Computed values

thermal Ir ALD on Ir(111) with (EtCp)Ir(CHD) as the precursor and H₂O₂ as the co-reactant, doses: 10 Pa for 2 s then 100 Pa for 10 s, with 5 s purges, chd: 1,3-cyclohexadiene by a mean-field microkinetic model on r2SCAN+rVV10//rev-vdW-DF2 (worse than guessing on published processes) (remark: this model missed its lab check; the model has no sink for the precursor's carbon, so any that stays limits growth; no growth of Ir, with solid C favoured; that may be false, as this functional puts deposition too far uphill) → net Ir growth per cycle (100 °C) 0.00 atoms/nm²
thermal IrSi ALD on Si-terminated IrSi(011) (cell with b < a < c) with Ir(Me-AMD)(CO)₂ as precursor and SiH₄ as the subsequent co-reactant, doses: 10 Pa for 2 s then 100 Pa for 10 s, with 5 s purges, Me-amd: N,N'-dimethylacetamidinate by a mean-field microkinetic model on r2SCAN+rVV10//rev-vdW-DF2 (worse than guessing on published processes) (remark: this model missed its lab check; growth from the precursor alone may be false; the precursor already loosens a ligand as it lands; the model has no sink for the precursor's carbon, so any that stays limits growth; unlimited, CVD-like growth from an endless supply of gas, off the film's composition, with solid C favoured) → net Ir growth per cycle (400 °C) 29 atoms/nm², net Si growth per cycle (400 °C) 48 atoms/nm²